First-principles data

Compound, Symmetry, System, Theory, Remark, Result
"amorphous multicomponent oxide with In, Ga and Zn cations in a mole ratio of 1:1:2", -, "O atom (bonded to 2 In and 2 Zn; 2.66 Å from the defect) at an O vacancy (charge 0; the missing O was bonded to 3 In and 1 Zn; nearest metals In at 1.8 Å, Zn at 1.8 Å, In at 2.2 Å, In at 2.9 Å and Zn at 3.7 Å)", r2SCAN meta-GGA, not checked against measurements; a learned potential made the glass; with the core hole its sign may differ, initial-state O 1s binding-energy shift (relative to its element's mean in the defect-free film) 0.67 eV; initial-state O 1s binding-energy shift (relative to the same atom without the defect) 0.42 eV
clean (110) surface of InP, -, "surface In atom (bonded to 3 P, and to C of the adsorbate; 0.1 Å below the adsorbate-free surface's top heavy atom) beside reacted GaMe3 (split into C2H6Ga (on P) and CH3 (on In)), θ = 0.68 nm⁻²", r2SCAN ΔSCF on r2SCAN+rVV10 geometries, "its lab check passed, but had no case like this; its calibration, in a metal, may not carry over; other products may be lower", "core-level In 3d5/2 binding energy (from the vacuum level of the adsorbate-free surface, calibrated to one measured line) 448.82 eV"
zinc-blende aluminum arsenide, #216, "point defect Si_Al, q = +1, defect density 1×10²⁰ cm⁻³, RTA at 300 K, without phonon-carrier scattering", HSE06 (partly with r2SCAN force constants) + T-matrix and Boltzmann transport, the same calculation in r2SCAN missed its lab check on dopants that give free carriers; the defect's scattering is probably a little low, phonon frequency (below which 50% of the heat is carried) 2.1 THz; phonon mean free path (below which 50% of the heat is carried) 380 nm
"SiMe4 adsorbed on bare Ge(100), with buckled dimers (p(2×2))", -, "adsorbed as the whole molecule, 0.78 per square nanometre", rev-vdW-DF2//r2SCAN+rVV10, the same calculation in r2SCAN+rVV10 missed its lab check, adsorption energy (negative if bound) -0.42 eV
titanium carbide (TiC), #225, point defect Pt_i, r2SCAN meta-GGA, not checked against measurements; it pushes an atom of C off its site, solution energy (against bulk Pt) 6.93 eV
IGZO (InGaZnO4), #10, "Al_Ga–O_i pair, Ga and Zn ordered in rows, charge +1, spin 1/2, about Cs symmetry, nucleus: O with 1 O at 1.31 Å, 1 Al at 1.95 Å and 1 In at 2.36 Å, part of the defect and with the most spin", r2SCAN on HSE06 geometries, -, net spin on the atom (in its Voronoi cell) 0.436 electrons
"stack of α-In2Se3-type Ga2Se3 (fourfold side up), α-In2Se3-type Ga2Se3 (fourfold side down) and α-In2Se3-type Ga2Se3 (fourfold side down) (bottom to top) in AcBbA BaAcB AbBcA stacking", -, "sites labeled bottom to top, uppercase for anions and lowercase for cations", r2SCAN+rVV10, "not checked against measurements; rough, as the gap is nearly or fully closed", valence band maximum relative to the vacuum above (at 0.32 of the way from Γ to M) -6.372 eV; share of the valence band maximum on layer 1 from the bottom 0.00 %; share of the valence band maximum on layer 2 from the bottom 0.00 %; share of the valence band maximum on layer 3 from the bottom 100 %; conduction band minimum relative to the vacuum above (at Γ) -6.246 eV; share of the conduction band minimum on layer 1 from the bottom 49 %
one Mo atom on unsupported 1H-MoS2 monolayer at 4% biaxial tensile strain with a closest pair of S vacancies split between the two faces, -, -, rev-vdW-DF2 on r2SCAN+rVV10 geometries, not checked against measurements; assumes that the spin changes freely; leaving the opening costs more, barrier to pass through the sheet from where it lands 1.08 eV; barrier to pass through the sheet from its deepest site 1.32 eV
Ga2O3 in the amorphous state, -, "O atom (neighbours Ga at 1.84 Å (which has 4 O), Ga at 1.87 Å (4 O), Ga at 2.22 Å (5 O); 2.76 Å from the defect) at an O vacancy holding one H (charge 0; as H on metal; the missing O was bonded to 3 Ga; nearest metals Ga at 1.8 Å, Ga at 2.0 Å, Ga at 2.1 Å, Ga at 3.2 Å and Ga at 3.4 Å)", LAK on r2SCAN geometries, a learned potential made the glass; this form is never the stable one in HSE06, net s spin on the atom (in its PAW sphere) 0.004 electrons; net p spin on the atom (in its PAW sphere) 0.030 electrons
clean (10-10) surface of AlN, -, "Al atom (bonded to 2 C and Cl, and to N of the surface) of intact adsorbed AlMe2Cl, θ = 1.08 nm⁻²", r2SCAN ΔSCF on r2SCAN+rVV10 geometries, "not checked against measurements; at best metastable, as a reacted form is lower", core-level Al 2p3/2 binding-energy shift (relative to Al bonded to 2 C and Cl in gaseous AlMe2Cl) -0.92 eV; initial-state part of the Al 2p3/2 shift (relative to Al bonded to 2 C and Cl in gaseous AlMe2Cl) 0.65 eV; final-state (screening) part of the Al 2p3/2 shift (relative to Al bonded to 2 C and Cl in gaseous AlMe2Cl) -1.57 eV
CsCl-type LuCd, -, cell and coordinates from the r²SCAN meta-GGA, r2SCAN meta-GGA, -, ballistic conductance per area (across the (001) plane) 0.553 ×10¹⁵ S/m²; ballistic conductance per area (across the (110) plane) 0.637 ×10¹⁵ S/m²; ballistic conductance per area (across the (111) plane) 0.663 ×10¹⁵ S/m²
bare Cu(111), -, "reaction C4H10N* → C4H9* + HN* at a full inhibitor layer of butylamine (bound by BuNH2 → C4H10N* + ½ H2; 6.1 per nm²), 1.48 nm² cell", optB88-vdW//r2SCAN+rVV10, r2SCAN+rVV10 missed its lab check on layers' densities and losses, activation barrier 2.08 eV
reaction MoO2I2(g) + 2 H2(g) → Mo(s) + I2(g) + 2 H2O(g), -, -, rev-vdW-DF2, "this method missed its lab check, putting depositions too far uphill", electronic reaction energy 0.59 eV; reaction free energy with each gas at 1 bar (200 °C) 0.87 eV; reaction free energy with each gas at 1 bar (300 °C) 0.86 eV; reaction free energy with each gas at 1 bar (400 °C) 0.85 eV
wurtzite GaN, P63mc, As on N's site, HSE06 hybrid DFT, -, emission width at 300 K (electron capture at charge +1) 0.47 eV
"one Re atom on suspended graphene with a tetravacancy of one C and its three nearest neighbours, mono-H-terminated at all 6 rim atoms", -, -, rev-vdW-DF2 on r2SCAN+rVV10 geometries, the same calculation in r2SCAN+rVV10 missed its lab check; a second code binds it more weakly; a lower state that displaces an atom of the sheet isn't counted, "binding energy (at its deepest site, against the free atom, positive if bound) 2.12 eV"
"hydroxylated anatase TiO2(001), with 4.7 terminal OH per nm², after replacing 3.1 OH per nm² by Br", -, 1.28 nm² cell, r2SCAN+rVV10, from a provisional projection, mean Br-Ti ICOHP (added Br bonded to 2 Ti) -2.51 eV; mean Br-Ti bond order ICOBI (added Br bonded to 2 Ti) 0.48
"amorphous multicomponent oxide with In, Ga and Zn cations in a mole ratio of 2:1:1", -, "Ga atom (bonded to 4 O; 3.48 Å from the defect) (the lower in coupling of 2 such) at interstitial H (charge +1; as a hydroxyl; nearest metals Zn at 2.3 Å, Zn at 2.3 Å, In at 2.6 Å, Ga at 2.8 Å and In at 3.0 Å)", HSE06 on r2SCAN geometries, "such values missed their lab check; a learned potential made the glass; the sign means little, as η is near 1", quadrupole coupling C_Q of ⁷¹Ga -18.4 MHz
bare TiN(100), -, "Cl atom (bonded to Si, and to Ti of the surface; Cl-Si 2.47 Å, Cl-surface Ti 2.43 Å; one of 3 alike) of intact adsorbed Si2Cl6, coverage 0.86 per nm²", RPBE ΔSCF on r2SCAN+rVV10 geometries, "not checked against measurements; partly dissociated, with a bond stretched by over 18%", "core-level Cl 2p3/2 binding-energy shift (relative to Cl bonded to Si in gaseous Si2Cl6, after adding the adsorbate-free surface's work function) -5.25 eV"
interstitial H near the interface of amorphous Al2O3 on β-Ga2O3(-201), -, "4.0 Å into the β-Ga2O3 from interface 2, bonded to 1 O at charge +1, bonded to 2 Ga at charge -1", HSE06 hybrid DFT, one site in one model; shallow levels aren't counted, stable charge across the gap of β-Ga2O3 1 e
gas-phase reaction In(nPr)Cl2 → InHCl2 + propene, -, -, r2SCAN-D4//PBE0-D3(BJ), not checked against measurements, activation enthalpy at 298 K (one step) 177.9 kJ/mol
an isolated pair of neutral F and Bi atoms, -, "lowest electronic state found, spin-unrestricted", scalar-relativistic ωB97M-V, unlike r2SCAN's, net number of unpaired spins (0.35 Å apart) 2
3C-SiC, F-43m, interstitial Cl, r2SCAN meta-GGA, -, Bader charge of the Cl atom (defect charge +1) -0.69 e; Bader charge of the Cl atom (defect charge 0) -0.65 e
gas-phase dissociative electron attachment e⁻ + CuCp(thf) → CuCp⁻ + THF, -, thf: tetrahydrofuran, B2GP-PLYP-D3(BJ)//ωB97X-D3(BJ), not checked against measurements; a structure keeps a stray imaginary mode, thermochemical threshold energy at 0 K 0.39 eV
δ-ZnCl2 (100) slab, -, "reaction Zn(CH3CN)* + CH3CN(g) → Zn(CH3CN)2* at a top Zn atom (originally bonded to 4 Cl), 1.82 nm² supercell", rev-vdW-DF2//r2SCAN+rVV10, not checked against measurements; a state may be metastable, reaction energy of the ligand's uptake -0.36 eV